{"formula": "(2×1) dimer reconstruction of silicon (100) bearing one chemisorbed hydrogen atom on each dimer atom", "case": "reaction Si-H* + Ti(C5Me5)(OMe)3 → Si-Ti(C5Me5)(OMe)2* + MeOH (ligand exchange on a hydrogen-ended surface), cell area 1.18 nm²", "xc": "HSE06-D3(BJ)//r²SCAN+rVV10", "remark": "its k-points omit Γ, so the gap may be too wide", "computed band gap of the thin slab before the reaction step (surface states included) [eV]": 2.12, "E_HOMO (slab, vs. vacuum, before reaction) [eV]": -5.50, "lowest unoccupied orbital energy of the unreacted slab on the vacuum scale [eV]": -3.38, "computed thin-slab Eg including surface states after reaction and desorption of any gaseous byproduct [eV]": 2.11, "highest occupied level of the slab relative to the vacuum level after the reaction and removal of any gaseous product [eV]": -4.25, "vacuum-aligned lowest empty level of the slab after reaction and purge of any gaseous product [eV]": -2.14}
{"formula": "OH-terminated amorphous SiO₂ (4.1 OH nm⁻²)", "case": "reaction (O)2SiH(NMe2)* + H2O → (O)2SiH(OH)* + HNMe2 (co-reactant's ligand exchange; following O-H* + SiH(NMe2)3 → O-SiH(NMe2)2* + HNMe2 and then O-H* + O-SiH(NMe2)2* → (O)2SiH(NMe2)* + HNMe2; the grafted Si is bonded to two O of the surface), cell area 1.45 nm²", "xc": "HSE06-D3(BJ)//r²SCAN+rVV10", "remark": "one patch of a glass that a learned potential made", "computed band gap of the thin slab before the reaction step (surface states included) [eV]": 5.21, "E_HOMO (slab, vs. vacuum, before reaction) [eV]": -6.59, "lowest unoccupied orbital energy of the unreacted slab on the vacuum scale [eV]": -1.38, "computed transition-state bandgap of the thin slab with surface states included [eV]": 6.49, "computed thin-slab Eg including surface states after reaction and desorption of any gaseous byproduct [eV]": 7.45, "highest occupied level of the slab relative to the vacuum level after the reaction and removal of any gaseous product [eV]": -9.33}
{"formula": "hydroxylated m-HfO₂(-111) surface with 2.3 nm⁻² terminal and 2.3 nm⁻² bridging OH", "case": "reaction O-H* + SiH3Cl → O-SiH3* + HCl (first ligand exchange), cell area 1.31 nm²", "xc": "r²SCAN+rVV10", "computed band gap of the thin slab before the reaction step (surface states included) [eV]": 4.84}
{"formula": "Ge(110) surface with each topmost Ge atom bonded to one H atom", "case": "etch step (*Ge)(*GeH)GeF2 + F2(g) → (*GeH)GeF3 + *GeF (F2 breaking the Ge-Ge back bond; once the site has reacted with 1 HF), cell area 1.36 nm²", "xc": "HSE06-D3(BJ)//r²SCAN+rVV10", "remark": "its k-points omit Γ, so the gap may be too wide", "computed initial thin-slab band gap including surface states [eV]": 2.40, "HOMO level of the slab before the etch step (E_vac = 0) [eV]": -5.42, "slab conduction band minimum (CBM) including surface states, relative to vacuum, before reaction [eV]": -3.01, "computed band gap Eg of the thin slab after reaction (surface states included, any gas-phase product removed) [eV]": 2.45, "highest occupied energy level of the slab relative to vacuum after the reaction step and removal of any gaseous product [eV]": -6.10, "lowest unoccupied eigenvalue of the reacted slab, referenced to the vacuum level, with no gas-phase products present [eV]": -3.65}
{"formula": "(0001)-oriented β-Si₃N₄ capped with F and NH at respective areal densities of 6.0 and 6.0 per nm²", "case": "etch step H(g) → H (on the site's own Si), with the surface's N-Si parted (the first reaction of H• near the Si-N back bond (to *NH) of (*N)2(*NH)SiF), cell area 1.50 nm²", "xc": "HSE06-D3(BJ)//r²SCAN+rVV10", "remark": "one edge is a state of the slab's back; the saddle may be that of another motion", "computed transition-state bandgap of the thin slab with surface states [eV]": 1.07}
{"formula": "In₀.₅Ga₀.₅As(110) (clean surface)", "case": "etch step *Ga + *AsH2 + HCl(g) → *Ga-Cl + AsH3(g) (HCl turning AsH2 into AsH3, with its Cl going to Ga; once the site has reacted with 2 HCl), cell area 1.46 nm²", "xc": "HSE06-D3(BJ)//r²SCAN+rVV10", "remark": "its k-points omit Γ, so the gap may be too wide; the alloy is an ordered stand-in", "computed initial thin-slab band gap including surface states [eV]": 1.99, "HOMO level of the slab before the etch step (E_vac = 0) [eV]": -5.89, "slab conduction band minimum (CBM) including surface states, relative to vacuum, before reaction [eV]": -3.89, "computed transition-state bandgap of the thin slab with surface states [eV]": 1.87, "computed band gap Eg of the thin slab after reaction (surface states included, any gas-phase product removed) [eV]": 2.02, "highest occupied energy level of the slab relative to vacuum after the reaction step and removal of any gaseous product [eV]": -6.17}
{"formula": "OH-terminated amorphous InGaZnO₄ (6.9 OH nm⁻²)", "case": "reaction O-H* + SiMe3(NHSiMe3) → O-SiMe3* + SiMe3(NH2) (first ligand exchange), cell area 1.16 nm²", "xc": "HSE06-D3(BJ)//r²SCAN+rVV10", "remark": "one patch of a glass that a learned potential made", "computed band gap of the thin slab before the reaction step (surface states included) [eV]": 3.00, "E_HOMO (slab, vs. vacuum, before reaction) [eV]": -6.69, "lowest unoccupied orbital energy of the unreacted slab on the vacuum scale [eV]": -3.68, "computed transition-state bandgap of the thin slab with surface states included [eV]": 3.01, "computed thin-slab Eg including surface states after reaction and desorption of any gaseous byproduct [eV]": 3.00, "highest occupied level of the slab relative to the vacuum level after the reaction and removal of any gaseous product [eV]": -6.59}
{"formula": "hydroxylated MgO(111) with 13.1 bridging OH per nm²", "case": "etch step *Mg + *OH + HF(g) + NH3(g) → *Mg-F + H2O(g) + NH3(g) (HF turning OH into H2O, with NH3 as the proton's relay), cell area 0.91 nm²", "xc": "HSE06-D3(BJ)//r²SCAN+rVV10", "computed initial thin-slab band gap including surface states [eV]": 3.84, "HOMO level of the slab before the etch step (E_vac = 0) [eV]": -4.51, "slab conduction band minimum (CBM) including surface states, relative to vacuum, before reaction [eV]": -0.67}
{"formula": "Si₀.₅Ge₀.₅(100)(2×1) with two H per dimer (one on each atom)", "case": "etch step (*Si)2(*SiH)Ge(OH) + H2O(g) + H2O(g) → (*Si)2Ge(OH)2 + *SiH2 + H2O(g) (H2O breaking the Ge-Si dimer bond, with a second H2O as the proton's relay), attack on the 2.46 Å bond of the Ge with pre-reaction bonds to O (1.81 Å) and Si (2.40, 2.41, 2.46 Å), in a cell of 1.22 nm²", "xc": "HSE06-D3(BJ)//r²SCAN+rVV10", "remark": "its k-points omit Γ, so the gap may be too wide; one random arrangement of the alloy; the saddle may be that of another motion", "computed transition-state bandgap of the thin slab with surface states [eV]": 1.95}
{"formula": "bare β-Ga2O3(010)", "case": "etch step CH3F(g) → CH3 (on 1 O) + F (on 2 Ga), with the surface's Ga-O parted (CH3F breaking its C-F bond), 1.37 nm² cell", "xc": "HSE06-D3(BJ)//r²SCAN+rVV10", "remark": "the surface is metastable, as it has a lower form", "computed initial thin-slab band gap including surface states [eV]": 3.06, "HOMO level of the slab before the etch step (E_vac = 0) [eV]": -7.21, "slab conduction band minimum (CBM) including surface states, relative to vacuum, before reaction [eV]": -4.16, "computed transition-state bandgap of the thin slab with surface states [eV]": 1.80, "computed HOMO–LUMO gap of the thin slab with the reaction products adsorbed, including surface states [eV]": 3.05}
{"formula": "H-covered AlN(0001)-2×2 with N adatoms", "case": "neutral Sb atom on N's site, 1.00 nm² cell", "xc": "HSE06-D3(BJ)//r²SCAN+rVV10", "remark": "includes a rearrangement of the surface; its k-points omit Γ, so the gap may be too wide", "computed gap of the thin slab with its surface states (with Sb in the fourth atomic layer) [eV]": 3.25, "highest occupied level of the slab (with Sb in the fourth atomic layer, relative to vacuum) [eV]": -5.09, "lowest unoccupied level of the slab (with Sb in the fourth atomic layer, relative to vacuum) [eV]": -1.84, "computed slab band gap including surface states, with Sb in the sixth atomic layer [eV]": 3.56, "highest occupied level of the slab (with Sb in the sixth atomic layer, relative to vacuum) [eV]": -5.35, "lowest unoccupied level of the slab (with Sb in the sixth atomic layer, relative to vacuum) [eV]": -1.79}
{"formula": "bare AlN (10-10) surface", "case": "reaction NH2N(CH3)2(g) → NH2* + N(CH3)2* (dissociative adsorption; NH2 goes to the N atom and N(CH3)2 to the Al atom) at two top atoms that face each other across a trough (bare Al and bare N), cell area 1.23 nm²", "xc": "r²SCAN+rVV10", "remark": "its k-points omit Γ, so the gap may be too wide", "computed band gap of the thin slab before the reaction step (surface states included) [eV]": 3.42, "computed transition-state bandgap of the thin slab with surface states included [eV]": 2.35, "computed HOMO–LUMO gap of the thin slab with adsorbed reaction products (including surface states) [eV]": 2.21}
{"formula": "hydroxylated m-ZrO₂(-111) surface with 4.5 nm⁻² of bridging OH", "case": "reaction O-H* + AlCl3 → O-AlCl2* + HCl (first ligand exchange), cell area 1.33 nm²", "xc": "HSE06-D3(BJ)//r²SCAN+rVV10", "computed band gap of the thin slab before the reaction step (surface states included) [eV]": 5.54, "E_HOMO (slab, vs. vacuum, before reaction) [eV]": -7.23, "lowest unoccupied orbital energy of the unreacted slab on the vacuum scale [eV]": -1.68, "computed thin-slab Eg including surface states after reaction and desorption of any gaseous byproduct [eV]": 5.49, "highest occupied level of the slab relative to the vacuum level after the reaction and removal of any gaseous product [eV]": -7.74, "vacuum-aligned lowest empty level of the slab after reaction and purge of any gaseous product [eV]": -2.25}
{"formula": "hydroxylated α-Al2O3(0001), with 15.3 bridging OH per nm²", "case": "reaction O-Ta(NMe2)4* + H2O → O-Ta(NMe2)3(OH)* + HNMe2 (co-reactant's ligand exchange; following O-H* + Ta(NMe2)5 → O-Ta(NMe2)4* + HNMe2; the grafted Ta is bonded to one O of the surface), 1.37 nm² cell", "xc": "r²SCAN+rVV10", "computed band gap of the thin slab before the reaction step (surface states included) [eV]": 3.22, "computed transition-state bandgap of the thin slab with surface states included [eV]": 2.61, "computed thin-slab Eg including surface states after reaction and desorption of any gaseous byproduct [eV]": 3.56}
{"formula": "GaAs(110) (clean surface)", "case": "etch step *GaF + F2(g) → *GaF-F + F (on 1 As), where F is shared with Ga (F2 splitting its F-F bond; once the site has reacted with 1 F2), cell area 1.35 nm²", "xc": "HSE06-D3(BJ)//r²SCAN+rVV10", "remark": "its k-points omit Γ, so the gap may be too wide", "computed initial thin-slab band gap including surface states [eV]": 2.06, "HOMO level of the slab before the etch step (E_vac = 0) [eV]": -6.15, "slab conduction band minimum (CBM) including surface states, relative to vacuum, before reaction [eV]": -4.09, "computed HOMO–LUMO gap of the thin slab with the reaction products adsorbed, including surface states [eV]": 2.00}
{"formula": "otherwise clean AlAs(110)", "case": "reaction SH* → S* + H* (decomposition of an adsorbed fragment; the group's H moves to a surface As atom that is three or more bonds from its site, and its S atom bonds to a surface Al atom that is two bonds from its site) at two bonded surface atoms (Al-SH and As-H), 1.36 nm² cell", "xc": "HSE06-D3(BJ)//r²SCAN+rVV10", "remark": "its k-points omit Γ, so the gap may be too wide; the saddle covers only part of the step", "computed transition-state bandgap of the thin slab with surface states included [eV]": 2.25}